{"compound": "adsorbate-free TiN(100) paired with non-crystalline SiO2 bearing 4.1 OH per square nanometre", "system": "initial uptake of Mo(C6H6)2 after the inhibitor acetic acid (100 Pa; a layer with a one-molecule gap in each cell wherever it stays), precursor partial pressure 10 Pa", "method": "transition-state theory on rev-vdW-DF2//r2SCAN+rVV10 (no better than guessing on published processes)", "remark": "this method missed its lab check on sticking probabilities; first steps on ideal surfaces, not a film's selectivity; one patch of a glass that a learned potential made; the slab has a lower form; this approach missed its lab check on selectivity; uptake on SiO2 is rough; uptake on TiN(100) is rough", "log10 of the uptake rate on TiN(100) over that on SiO2 (150 °C)": -17.5}